rhombohedral Mg3Pd4Bi [#166] by r2SCAN -> Ep,mid/Ep,max of the three principal plasma energies 1, α_sol (flat surface) 35 %, luminous transmittance in daylight (10 nm film) 37 %, −Re(ε)/Im(ε) at a wavelength of 633 nm 0.73, spectral reflectance at 633 nm 63 %, absolute reflectance anisotropy between polarizations at 633 nm 0 points